{"compound": "CaRhSiN", "space_group": "#129", "method": "r2SCAN", "remark": "metallic, and in good metals electrons carry most of the heat", "electronic contribution to the thermal conductivity at 300 K (Wiedemann–Franz law) [W/m·K]": 17, "B/G ratio": 2.06, "longitudinal speed of sound [km s⁻¹]": 6.57, "speed of sound (transverse waves) [km s⁻¹]": 3.56, "mean sound velocity v_m [km s⁻¹]": 3.98, "Debye temp. [K]": 474, "theoretical minimum κ_L [W/m·K]": 1.2}
{"compound": "Sc4Pt", "space_group": "I4/m", "method": "r2SCAN", "⟨V_Bader⟩(Sc) [Å3]": 18.6, "⟨V_Bader⟩(Pt) [Å3]": 35.1}